{"formula": "fragmentation of surface-bound Ti(cyclo[CCHCHCHCHCH]) into Ti and cyclo[CCHCHCHCHCH] adsorbates on aluminum-terminated Al3Ti(110)", "xc": "rev-vdW-DF2", "remark": "the saddle has no imaginary mode on a rigid slab; the program warned about an electronic state", "Ti-C bond length in the transition state (breaking bond) [Å]": 4.33, "net adsorbate charge at the transition state from Bader analysis [e]": -0.48, "zero-point energy correction to the forward activation energy [eV]": 0.00}